DFT results

Task: estimate the r2SCAN with semicore states result for an In atom (bonded to 5 O at 2.07 to 2.20 Å) in amorphous mixed oxide of indium, gallium and zinc in the atomic proportions 1:4:1 (sample 6, generated by quenching, no defect introduced) (remark: such values missed their lab check, which had only other elements; a learned potential made the glass).
Answer: quadrupole coupling C_Q of ¹¹⁵In 203 MHz

Q: What does HSE06 on r2SCAN geometries give for an In atom (bonded to 5 O; 3.69 Å from the defect) at an O vacancy (charge 0; the missing O was bonded to 2 In and 1 Ga; nearest metals Ga at 1.6 Å, In at 2.0 Å, In at 2.3 Å, In at 3.6 Å and In at 3.7 Å) in amorphous InGaO_x (In/Ga = 1/1) (remark: such values missed their lab check, which had only other elements; a learned potential made the glass)?
A: The quadrupole coupling C_Q of ¹¹⁵In is -170 MHz.

Q: What does HSE06 on r2SCAN geometries give for an In atom (bonded to 5 O; 3.09 Å from the defect) at interstitial H (charge +1; as a hydroxyl; nearest metals Zn at 2.4 Å, In at 2.5 Å, Zn at 2.5 Å, In at 2.6 Å and Zn at 3.0 Å) in amorphous In-Zn oxide (In:Zn = 1:3) (remark: such values missed their lab check, which had only other elements; a learned potential made the glass)?
A: The quadrupole coupling C_Q of ¹¹⁵In is -289 MHz.

Task: estimate the r2SCAN result for an In atom (bonded to 6 O; 3.58 Å from the defect) at interstitial H (charge -1; as H on metal; nearest metals In at 1.8 Å, In at 2.3 Å, In at 2.4 Å, In at 3.6 Å and In at 3.7 Å) in amorphous InZnO_x (In/Zn = 5/1) (remark: such values missed their lab check, which had only other elements; a learned potential made the glass; usually not the lowest form at this charge; includes a lasting rearrangement of the glass).
Answer: quadrupole coupling C_Q of ¹¹⁵In -157 MHz and field-gradient asymmetry η 0.73

Task: estimate the LAK on r2SCAN geometries result for an In atom (neighbours O at 2.03, 2.04, 2.08, 2.25 and 2.27 Å; nearest metal In at 3.14 Å; 2.27 Å from the defect) at an O vacancy (charge +2; the missing O was bonded to 4 In; nearest metals In at 2.3 Å, In at 2.3 Å, In at 2.5 Å, In at 2.7 Å and Ga at 3.8 Å) in amorphous In-Ga oxide (In:Ga = 2:1) (remark: such values missed their lab check, which had only other elements; a learned potential made the glass).
Answer: quadrupole coupling C_Q of ¹¹⁵In -339 MHz and field-gradient asymmetry η 0.38

Q: What does HSE06 on r2SCAN geometries give for an In atom (bonded to 6 O; 2.94 Å from the defect) at an O vacancy (charge +2; the missing O was bonded to 2 In and 1 Ga; nearest metals Ga at 2.3 Å, In at 2.5 Å, In at 2.5 Å, Ga at 2.6 Å and In at 2.9 Å) in amorphous InGaO_x (In/Ga = 3/1) (remark: such values missed their lab check, which had only other elements; a learned potential made the glass)?
A: The quadrupole coupling C_Q of ¹¹⁵In is 243 MHz.

Task: estimate the r2SCAN with semicore states result for an In atom (bonded to 6 O at 2.06 to 2.39 Å) in amorphous InGaZnO4 quenched at 3 K/ps (sample 6, generated by quenching, no defect introduced) (remark: such values missed their lab check, which had only other elements; a learned potential made the glass).
Answer: quadrupole coupling C_Q of ¹¹⁵In 250 MHz

Q: What does LAK on r2SCAN geometries give for an In atom (bonded to 6 O at 2.12 to 2.53 Å) in amorphous In-Zn oxide (In:Zn = 2:1) (defect-free, quenched sample 6) (remark: such values missed their lab check, which had only other elements; a learned potential made the glass)?
A: The quadrupole coupling C_Q of ¹¹⁵In is 200 MHz.

Task: estimate the LAK on r2SCAN geometries result for an In atom (bonded to 6 O; 3.95 Å from the defect) at an O vacancy (charge 0; the missing O was bonded to 4 In; nearest metals In at 1.9 Å, In at 2.0 Å, In at 2.4 Å, In at 2.5 Å and In at 3.6 Å) in amorphous In2O3 (remark: such values missed their lab check, which had only other elements; a learned potential made the glass; it may ionize in a larger cell).
Answer: quadrupole coupling C_Q of ¹¹⁵In -98 MHz

Task: estimate the LAK on r2SCAN geometries result for an In atom (bonded to 6 O; 3.77 Å from the defect) at an O vacancy (charge +2; the missing O was bonded to 2 In and 1 Ga; nearest metals In at 1.4 Å, In at 2.5 Å, Zn at 2.9 Å, Ga at 3.0 Å and Zn at 3.3 Å) in amorphous mixed oxide of indium, gallium and zinc in the atomic proportions 5:1:3 (remark: such values missed their lab check, which had only other elements; a learned potential made the glass; includes a lasting rearrangement of the glass).
Answer: quadrupole coupling C_Q of ¹¹⁵In -333 MHz

Q: What does r2SCAN give for an In atom (bonded to 5 O; to 6 O without the defect; 2.57 Å from the defect) at an O vacancy (charge 0; the missing O was bonded to 3 In and 1 Zn; nearest metals Zn at 1.5 Å, In at 2.1 Å, In at 2.1 Å, In at 2.6 Å and In at 3.5 Å) in amorphous In-Ga-Zn oxide (In:Ga:Zn = 2:1:1) (remark: such values missed their lab check, which had only other elements; a learned potential made the glass; it may ionize in a larger cell; the sign means little, as η is near 1)?
A: The quadrupole coupling C_Q of ¹¹⁵In is 220 MHz and the field-gradient asymmetry η is 0.92.

Task: estimate the r2SCAN result for an In atom (bonded to 5 O; 3.47 Å from the defect) at an O vacancy (charge 0; the missing O was bonded to 2 Ga and 1 Zn; nearest metals Ga at 1.5 Å, Ga at 1.7 Å, Zn at 2.1 Å, Ga at 3.2 Å and In at 3.5 Å) in amorphous In-Ga-Zn oxide (In:Ga:Zn = 10:1:1) (remark: such values missed their lab check, which had only other elements; a learned potential made the glass; it may ionize in a larger cell).
Answer: quadrupole coupling C_Q of ¹¹⁵In -247 MHz and field-gradient asymmetry η 0.37

Task: estimate the LAK on r2SCAN geometries result for an In atom (bonded to 5 O at 2.10 to 2.21 Å) in amorphous In-Ga-Zn oxide (In:Ga:Zn = 5:1:6) (defect-free, quenched sample 7) (remark: such values missed their lab check, which had only other elements; a learned potential made the glass).
Answer: quadrupole coupling C_Q of ¹¹⁵In 128 MHz

Task: estimate the LAK on r2SCAN geometries result for an In atom (with a share of the trapped electrons; neighbours O at 2.07, 2.08 and 2.32 Å; nearest metal In at 2.79 Å; 3.04 Å from the defect) at interstitial H (charge -1; as a hydroxyl; nearest metals Zn at 2.3 Å, Zn at 2.4 Å, In at 2.8 Å, Zn at 3.0 Å and In at 3.0 Å) in amorphous InZnO_x (In/Zn = 1/2) (remark: such values missed their lab check, which had only other elements; a learned potential made the glass; it may ionize in a larger cell; metals trap two of the electrons, and in HSE06 such forms are almost never as stable as charge +1).
Answer: quadrupole coupling C_Q of ¹¹⁵In 371 MHz and field-gradient asymmetry η 0.33

Task: estimate the HSE06 on r2SCAN geometries result for an In atom (bonded to 5 O; 2.61 Å from the defect) at interstitial H (charge +1; as a hydroxyl; nearest metals Zn at 2.4 Å, Ga at 2.4 Å, In at 2.6 Å, In at 2.6 Å and In at 2.7 Å) in amorphous In-Ga-Zn oxide (In:Ga:Zn = 1:2:1) (remark: such values missed their lab check, which had only other elements; a learned potential made the glass).
Answer: quadrupole coupling C_Q of ¹¹⁵In -168 MHz

Q: What does HSE06 on r2SCAN geometries give for an In atom (bonded to 6 O; 3.95 Å from the defect) at an O vacancy holding two H (charge 0; as two H on metals; the missing O was bonded to 1 In and 2 Ga; nearest metals Ga at 2.1 Å, In at 2.1 Å, Ga at 2.4 Å, Ga at 3.2 Å and In at 3.7 Å) in amorphous mixed oxide of indium, gallium and zinc in the atomic proportions 3:2:1 (remark: such values missed their lab check, which had only other elements; a learned potential made the glass)?
A: The quadrupole coupling C_Q of ¹¹⁵In is 131 MHz.

Q: What does r2SCAN give for an In atom (bonded to 5 O; to 6 O without the defect; 2.55 Å from the defect) at an O vacancy (charge +2; the missing O was bonded to 3 In and 2 Zn; nearest metals In at 2.3 Å, Zn at 2.5 Å, In at 2.5 Å, Zn at 2.5 Å and In at 2.6 Å) in amorphous mixed oxide of indium, gallium and zinc in the atomic proportions 4:1:1 (remark: such values missed their lab check, which had only other elements; a learned potential made the glass; includes a lasting rearrangement of the glass)?
A: The quadrupole coupling C_Q of ¹¹⁵In is 213 MHz and the field-gradient asymmetry η is 0.85.

Task: estimate the HSE06 on r2SCAN geometries result for an In atom (bonded to 5 O; 3.77 Å from the defect) at an O vacancy with one H 2.1 Å away (charge -1; as H on metal; the missing O was bonded to 1 In and 3 Zn; the metals nearest to the vacant site are Zn at 1.6 Å, Zn at 1.9 Å, In at 2.0 Å, Zn at 2.7 Å and Zn at 3.3 Å) in amorphous mixed oxide of indium, gallium and zinc in the atomic proportions 3:1:1 (remark: such values missed their lab check, which had only other elements; a learned potential made the glass; it may ionize in a larger cell; metals trap two of the electrons, and in HSE06 such forms are almost never as stable as charge +1).
Answer: quadrupole coupling C_Q of ¹¹⁵In 230 MHz

Task: estimate the LAK on r2SCAN geometries result for an In atom (bonded to 5 O; 3.92 Å from the defect) at interstitial H (charge -1; as a hydroxyl; nearest metals Zn at 2.5 Å, Zn at 2.6 Å, Ga at 2.7 Å, In at 2.9 Å and Zn at 3.0 Å) in amorphous mixed oxide of indium, gallium and zinc in the atomic proportions 1:1:2 (remark: such values missed their lab check, which had only other elements; a learned potential made the glass; metals trap two of the electrons, and in HSE06 such forms are almost never as stable as charge +1; includes a lasting rearrangement of the glass; the sign means little, as η is near 1).
Answer: quadrupole coupling C_Q of ¹¹⁵In -289 MHz

Q: What does LAK on r2SCAN geometries give for an In atom (bonded to 5 O; 3.64 Å from the defect) at an O vacancy holding one H (charge +1; as H on metal; the missing O was bonded to 1 Ga and 3 Zn; nearest metals Zn at 1.8 Å, Zn at 1.8 Å, Zn at 2.7 Å, Zn at 2.9 Å and Ga at 2.9 Å) in amorphous In-Ga-Zn oxide (In:Ga:Zn = 1:3:6) (remark: such values missed their lab check, which had only other elements; a learned potential made the glass; includes a lasting rearrangement of the glass)?
A: The quadrupole coupling C_Q of ¹¹⁵In is 218 MHz.

Task: estimate the LAK on r2SCAN geometries result for an In atom (bonded to 5 O; to 4 O without the defect; 3.18 Å from the defect) at an O vacancy holding one H (charge +1; as H on metal; the missing O was bonded to 1 In and 2 Zn; nearest metals Zn at 1.7 Å, Zn at 1.7 Å, Zn at 2.8 Å, In at 3.0 Å and In at 3.3 Å) in amorphous mixed oxide of indium, gallium and zinc in the atomic proportions 1:1:4 (remark: such values missed their lab check, which had only other elements; a learned potential made the glass; includes a lasting rearrangement of the glass).
Answer: quadrupole coupling C_Q of ¹¹⁵In 220 MHz

Task: estimate the r2SCAN result for an In atom (bonded to 6 O; to 5 O without the defect; 3.43 Å from the defect) at an O vacancy holding one H (charge +1; as H on metal; the missing O was bonded to 1 In, 2 Ga and 1 Zn; nearest metals Ga at 1.8 Å, Zn at 2.2 Å, In at 2.4 Å, Ga at 3.1 Å and Zn at 3.5 Å) in amorphous mixed oxide of indium, gallium and zinc in the atomic proportions 2:3:1 (remark: such values missed their lab check, which had only other elements; a learned potential made the glass; includes a lasting rearrangement of the glass).
Answer: quadrupole coupling C_Q of ¹¹⁵In 251 MHz and field-gradient asymmetry η 0.60

Q: What does HSE06 on r2SCAN geometries give for an In atom (neighbours O at 2.13, 2.16, 2.16, 2.24, 2.27 and 2.28 Å; nearest metal Ga at 2.94 Å; 1.95 Å from the defect) at an O vacancy (charge +2; the missing O was bonded to 2 In, 1 Ga and 1 Zn; nearest metals In at 1.9 Å, Ga at 2.0 Å, In at 2.6 Å, In at 2.9 Å and Zn at 3.2 Å) in amorphous mixed oxide of indium, gallium and zinc in the atomic proportions 3:1:2 (remark: such values missed their lab check, which had only other elements; a learned potential made the glass; includes a lasting rearrangement of the glass)?
A: The quadrupole coupling C_Q of ¹¹⁵In is 251 MHz and the field-gradient asymmetry η is 0.58.

Task: estimate the LAK on r2SCAN geometries result for an In atom (bonded to 4 O; to 5 O without the defect; 2.67 Å from the defect) at an O vacancy holding one H (charge -1; as H on metal; the missing O was bonded to 3 In and 1 Zn; nearest metals In at 2.0 Å, In at 2.0 Å, Zn at 2.3 Å, In at 2.7 Å and Zn at 3.2 Å) in amorphous mixed oxide of indium, gallium and zinc in the atomic proportions 4:2:3 (remark: such values missed their lab check, which had only other elements; a learned potential made the glass; it may ionize in a larger cell; metals trap two of the electrons, and in HSE06 such forms are almost never as stable as charge +1; the sign means little, as η is near 1).
Answer: quadrupole coupling C_Q of ¹¹⁵In -107 MHz